Within HSE06 on r2SCAN geometries, an O atom (bonded to 2 In and 1 Zn; 3.70 Å from the defect) at interstitial H (charge +1; as a hydroxyl; nearest metals Ga at 2.5 Å, Zn at 2.5 Å, Ga at 2.7 Å, Ga at 3.4 Å and In at 3.4 Å) in amorphous InGaZnO4 cooled from the melt at 270 K/ps (remark: such values missed their lab check; a learned potential made the glass) is found to have a ¹⁷O NMR quadrupolar coupling parameter C_Q of 4.65 MHz.